{"formula": "Mn1 P2 V1", "sg": "#31", "case": "ε = -3% along [100], all other strain components zero", "xc": "DFT (PBEsol)", "average nearest-neighbor distance ⟨dNN⟩ [Å]": 2.292, "smallest first-neighbour distance of vanadium [Å]": 2.284, "longest V bond length in the first coordination shell [Å]": 2.369}